Calculated properties

Compound  Symmetry  Case  Method  Remark  Result
a shorted capacitor of polar (Pca21) Hf0.5Zr0.5O2 (001) between W(110) electrodes  -  8 cation planes thick, ordered alloy, bcc W strained to fit the film, abrupt single-domain model, polarization counted from cubic fluorite, with Ti in place of all the outermost cations at its top interface, polarized toward the top interface  RPBE on r²SCAN+rVV10 geometries  not checked against measurements  top-contact Schottky barrier for electrons minus that of the stoichiometric contact 0.13 eV
amorphous In-Ga-Zn-O (In:Ga:Zn = 2:3:1)  -  O atom (bonded to 1 In, 1 Ga and 1 Zn; 3.70 Å from the defect) at interstitial H (charge -1; as a hydroxyl; nearest metals Ga at 2.3 Å, Zn at 2.5 Å, Zn at 2.8 Å, Ga at 2.9 Å and In at 2.9 Å)  r²SCAN  not checked against measurements; a learned potential made the glass; it may ionize in a larger cell; metals trap two of the electrons, and in HSE06 such forms are almost never as stable as charge +1; without the cell's charged background, about 0.2 eV higher per unit of positive charge; with the core hole its sign may differ  initial-state O 1s core-level binding energy shift relative to the O average in the defect-free film -0.61 eV; initial-state oxygen 1s core-electron binding energy minus that of the same atom without the defect -0.35 eV
4H-SiC  -  pair made of antisite Si on the C sublattice and interstitial O (Si_C–Oᵢ), C site with quasi-cubic stacking, spin magnetic moments of 0 μB in the +2 charge state and 1 μB in the +1 charge state, with the +2 state in a metastable atomic configuration  HISS  one charge is never the lowest (negative U)  ΔQ in the one-dimensional configuration coordinate diagram (+2/+1) 3.71 amu^½ Å; largest single-atom relaxation between charge states +2 and +1 0.46 Å
IrSi  Pnma  Na on Ir's site  PBEsol on r²SCAN geometries  not checked against measurements  defect formation energy of dissolved Na, chemical potentials fixed by bulk Na and bulk Ir 2.45 eV
polar orthorhombic (Pca21) Hf0.5Zr0.5O2 with La on 3.12% of the cation sites and F on 1.56% of the anion sites  -  stress-free, one quasi-random Zr16Hf15LaO63F cell, uniform polarization reversal through the tetragonal structure  HSE06 on r²SCAN+rVV10 geometries  -  calculated bandgap energy (at the transition state) 5.93 eV
AlN(101̄0) with 1 ML OH atop surface Al and 1 ML H atop surface N (one per site)  -  band of the O-H stretch of OH bonded to Al (one mode per cell) at the reacting site after the step O-H* + HfCl4 → O-HfCl3* + HCl, cell area 0.9 nm²  HSE06-D3(BJ)  the product may have lower forms  harmonic frequency ω 3881 cm-1
dissociation of surface-bound cyclo[C(CH₂CH₃)CH₂CH₂CH₂CH₂] into cyclo[C(CH₂CH₃)CH₂CH₂CH₂CH]* and H* on Ni₂Al₃(101̄1) terminated by Al  -  -  RPBE//rev-vdW-DF2  -  transition-state energy relative to the adsorbed reactant 1.05 eV
distorted, bare (100) slab of cubic TaN  -  surface Ta atom (bonded to 5 N, and to O of the adsorbate; 0.6 Å below the adsorbate-free surface's top heavy atom; one of 4 alike) beside intact adsorbed dicobalt hexacarbonyl tert-butylacetylene, θ = 0.65 nm⁻²  r²SCAN+rVV10  the thin slab distorts; the surface is metastable, as it has a lower form; a lower magnetic state wasn't used; partly dissociated, with a bond stretched by over 18%  length of the shortest tantalum–nitrogen bond 2.21 Å; largest bonded Ta–N distance 2.29 Å; Ta–O(ads) bond length 2.13 Å
As at the Σ5 (210)[001] symmetric tilt grain boundary in bcc Mo  -  most stable site, one solute atom per 0.89 nm²  r²SCAN  -  shortest As–Mo interatomic distance involving the solute 2.54 Å; As solute charge from Bader analysis -0.96 e; As solute Voronoi volume 14.6 Å^3
an As vacancy with added F near the interface of Al2O3 on Ga-terminated GaAs(001)  -  1.7 Å into the GaAs from interface 1, the upper cation-terminated (001) face of GaAs against Al2O3  HSE06  one site in one model; the defect moves or rebonds away from this site; includes a wider rearrangement of the stack; a lower state of another sort isn't counted; its depth differs with its charge; not checked against measurements  E_b vs. free F atom (E_F = E_v + E_g/2 in GaAs, > 0 if bound) 4.98 eV
monoclinic Ga₂O₃  -  pair made of S incorporated on the O sublattice and interstitial O (S_O–Oᵢ), minimum-energy configuration at every charge state  DD-r²SCAN  the pair may not be bound; its two charges lie on unlike sites or axes; not checked against measurements  transition level (0/2-) above E_v 4.88 eV; d(E_T − E_V)/dp, 0/-2 level 35 meV/GPa; shift per unit pressure of the (0/-2) trap depth measured from the conduction band edge, E_C − E_T 10 meV/GPa
zinc-blende CdTe  F-43m  interstitial Si  HSE06  -  Si–Cd nearest-neighbour bond length for charge 0 2.46 Å
gaseous PbI2  -  name: lead diiodide  binary-encounter-Bethe (BEB) theory on Hartree-Fock orbitals with an ωB97M-V threshold  this method missed its lab check; too low, as an outer core shell is left out  total electron ionization (EI) cross-section maximum 15.4 Å²
hydrogenated a-SiC containing 42 atom % H (Si₄₀C₄₄H₆₀ supercell)  -  reaction Si-C + CH3OH → Si-OCH3 + H-C of one molecule with one Si-C bond, at one 1.91 Å bond picked for a low transition state, with the attacked Si bonded to 1 H and 3 C, and the leaving C to 1 H and 3 Si at angles of 101°, 103° and 131° to the bond, at the transition state  r²SCAN+rVV10  the glass is a bond-switching model  net atomic charge on the attacked Si (Bader) 2.68 e; Bader charge q(C) of the leaving atom -1.83 e; Bader charge of the molecule-derived O -1.34 e; partial charge (Bader) on the transferred H 0.66 e
Hf1 O2  #29  Y incorporated on the Hf sublattice (Y_Hf), charge 0, spin 1/2, about C1 symmetry, nucleus: Hf with 7 O at 2.02 to 2.22 Å, 2.2 Å from the atom with the most spin  r²SCAN on HSE06 geometries  a lower, rearranged state exists; the defect's images may have set the spin's place; the electron may be partly the host's own; the isotropic part lacks core polarization  A_iso(¹⁷⁷Hf) -20.7 MHz; axial part (A∥ − A_iso)/2 of the ¹⁷⁷Hf hyperfine tensor -0.63 MHz
Al7BN8  Cm  Re on B's site, an ordered alloy  r²SCAN  this charge state isn't settled  Re–N nearest-neighbour bond length for charge -1 2.10 Å; rhenium displacement from the lattice site in the -1 charge state 0.48 Å
amorphous In-Ga-Zn oxide (In:Ga:Zn = 3:1:1)  -  O atom (neighbours Ga at 1.85 Å (which has 4 O), In at 2.07 Å (6 O), In at 2.14 Å (6 O)), defect-free, quenched sample 5, 1 eV broadening, energy scale calibrated to ZnO's measured peak  r²SCAN with a full core hole  not checked against measurements; a learned potential made the glass  X-ray absorption cross-section σ at O K-edge peak 1 of 2 1.39 Mb; O K-edge XANES peak height (absolute cross section, 2nd of 2 peaks) 0.85 Mb
non-crystalline Ga-Zn oxide of metal composition Ga:Zn = 1:5  -  Ga atom (bonded to 4 O; 3.80 Å from the defect) at an O vacancy holding one H (charge +1; as H on metal; the missing O was bonded to 1 Ga and 2 Zn; nearest metals Zn at 1.7 Å, Zn at 1.8 Å, Ga at 2.9 Å, Zn at 3.0 Å and Zn at 3.5 Å)  HSE06 on r²SCAN geometries  such values missed their lab check; a learned potential made the glass  quadrupole interaction constant C_Q of the ⁷¹Ga nucleus 23.3 MHz
non-crystalline In-Ga oxide of metal composition In:Ga = 1:5  -  Ga atom (with a share of the trapped electrons; neighbours O at 1.90, 1.95 and 2.04 Å; nearest metal In at 2.66 Å; 2.61 Å from the defect) at interstitial H (charge -1; as a hydroxyl; nearest metals Ga at 2.4 Å, Ga at 2.6 Å, Ga at 2.7 Å, Ga at 2.7 Å and Ga at 2.8 Å)  LAK on r²SCAN geometries  such values missed their lab check; a learned potential made the glass; metals trap two of the electrons, and in HSE06 such forms are almost never as stable as charge +1  quadrupole interaction constant C_Q of the ⁷¹Ga nucleus -37.4 MHz; quadrupole asymmetry parameter η 0.33
C_O near the a-Al₂O₃/a-InGa₃Zn₂O₈ interface  -  distance from interface 1 into the amorphous InGa₃Zn₂O₈: 1.0 Å  HISS  one site in one model; a metastable level in HSE06; the glass itself may hold the carrier; the same calculation in HSE06 missed its lab check  thermodynamic transition level ε(-1/-2) relative to the valence band maximum of amorphous InGa₃Zn₂O₈ 3.72 eV
Si–C bond breaking by OH⁻ ions in aqueous solution for Si(OH)₃–CH₂F, a cluster model of an unexposed or plasma-treated low-k dielectric film  -  associative attack at 1 molar etchant, with 3 more water molecules included explicitly  DLPNO-CCSD(T)/CBS//B3LYP-D4 plus ωB97M-V/SMD solvation  this method missed its lab check  G_rel of the reactant complex (RC) at 25 °C, with the infinitely separated reactants set to zero -14.2 kJ mol⁻¹; Gibbs energy of activation Δ‡G for TS1 measured from the isolated reactants (formation of the Si-O bond, 25 °C) 34.4 kJ mol⁻¹; Gibbs free energy of the intermediate (adduct) relative to the separated reactants at 25 °C 2.2 kJ mol⁻¹; relative free energy of TS2 at 25 °C (Si-C cleavage and H transfer, separated reactants taken as zero) 89.5 kJ mol⁻¹; product-complex free energy at 25 °C, referenced to the free reactants -121.6 kJ mol⁻¹
rutile SnO₂  #136  pair made of Ga incorporated on the Sn sublattice and interstitial H (Ga_Sn–Hᵢ), charge +1, spin 1/2, about C1 symmetry, nucleus: H with 1 O at 0.98 Å, part of the defect, 2.45 Å from the atom with the most spin  HSE06  -  smallest-magnitude principal value of the ¹H hyperfine tensor -3.47 MHz; ¹H A-tensor principal component of second-largest magnitude -5.79 MHz; ¹H A-tensor principal component of greatest magnitude 9.96 MHz
layered hexagonal phase of AlN containing magnesium at 16.7% and silicon at 16.7% of the cation sites, constrained to stay flat  -  wz (0001) in-plane lattice, ε_∥ = 0%, 1 SQS, Al₃₂Mg₈Si₈N₄₈  r²SCAN+rVV10  not checked against measurements  total energy difference with respect to the wurtzite-phase film 433.7 meV per formula unit
amorphous InGaZnO₄ with 6.9 OH/nm²  -  band of the umbrella of CH3 bonded to Si (3 modes per cell) at the reacting site after the step O-H* + SiMe3(NMe2) → O-SiMe3* + HNMe2, cell area 1.2 nm²  rev-vdW-DF2  not checked against measurements; one small patch, and a learned potential made the glass; the product may have lower forms  absolute IR intensity A per cell (E-field perpendicular to the surface) 23 km/mol
reaction AlI3* → AlI2* + I* on Al-terminated γ-TiAl(110) precovered with 4.4 N(CH3)2 per nm²  -  surface cell area 1.37 nm²  r²SCAN+rVV10//rev-vdW-DF2  the same calculation in rev-vdW-DF2 missed its lab check on clean surfaces' barriers; the saddle has no imaginary mode on a rigid slab; the layer rearranges into a higher form than its reference, and a lower one may exist; any barrier to entering the layer is left out; the slab's lower magnetic state isn't used  apparent activation energy relative to the gas-phase reactant 0.12 eV
WSi₂(112) surface reaction W(CH₃)₆* → W(CH₂)(CH₃)₅* + H* (tetragonal structure, Si-terminated slab, 14.5 at./nm² of preadsorbed Si)  -  surface cell area 1.24 nm²  r²SCAN+rVV10//rev-vdW-DF2  the same calculation in rev-vdW-DF2 missed its lab check on clean surfaces' barriers; the search may have missed a lower arrangement of the layer; a lower path, on which other bonds change too, may exist; the barrier may be too low, as DFT didn't follow the whole path  apparent activation energy relative to the gas-phase reactant 1.30 eV
bulk AlN (P63mc) in which germanium occupies 6.25% of the aluminum positions (impurity density 3.0×10²¹ cm⁻³)  -  neutral dopants in a periodic supercell, undoped r2SCAN lattice parameters, without SOC  HSE06 on r²SCAN geometries  not checked against measurements; its carriers are neither clearly free nor bound  conduction-band velocity normalised to the undoped value, after correction for supercell folding, at the energy to which one electron per dopant would fill the band 0.97; spectral weight of the unfolded conduction band at the level corresponding to one electron per dopant 76 %; fraction of conduction-band weight on germanium at the level one electron per dopant would fill to 26 %; contribution of the replaced host atom to the conduction band before doping, at the Fermi level for one electron per dopant 5.7 %
clean (110) face of TiO₂ in the rutile structure  -  O atom (in ClMoO2; bonded to Mo) of reacted MoO2Cl2 (split into ClMoO2 (on O and Ti) and Cl (on Ti)), θ = 0.87 nm⁻²  HSE06 ΔSCF on r²SCAN+rVV10 geometries  not checked against measurements; other products may be lower  ΔBE(O 1s) vs. O bonded to Mo in MoO₂Cl₂(g) -1.15 eV
Al(C₂H₅)₃ on Al-terminated Al₃Ta(110) with 17.9 Ta atoms per nm² preadsorbed  -  surface cell area 1.4 nm²  optB88-vdW//rev-vdW-DF2  the same calculation in rev-vdW-DF2 missed its lab check on clean surfaces; an adsorbed state may be short-lived; it may split as it lands  E_ads (negative if bound) -3.23 eV
ordered Hf₀.₅Zr₀.₅O₂  #7  Sc incorporated on the Hf sublattice (Sc_Hf), total spin moment of 2 μB in the +1 charge state and 1 μB in the 0 charge state  HISS  the same atoms are lower as another defect  ΔQ in the one-dimensional configuration coordinate diagram (+1/0) 2.69 amu^½ Å; largest single-atom relaxation between charge states +1 and 0 0.18 Å
In on Hf's site near the interface of amorphous HfO2 on amorphous In3GaZn2O8  -  5.6 Å into the amorphous HfO2 from interface 2, at a site bonded to 6 O  HISS  one site in one model; a metastable level in HSE06; the same calculation in HSE06 missed its lab check  thermodynamic transition level ε(0/-1) relative to the valence band maximum of amorphous In₃GaZn₂O₈ 1.63 eV
CHCOH adsorbed on Al/Cu-terminated η2-CuAl(001) (axes b < c < a)  -  -  rev-vdW-DF2  this method missed its lab check on binding energies  Gibbs adsorption energy within the harmonic approximation at 200 °C and 10 Pa -1.27 eV; Gibbs adsorption energy within the harmonic approximation at 300 °C and 10 Pa -1.00 eV; Gibbs adsorption energy within the harmonic approximation at 400 °C and 10 Pa -0.73 eV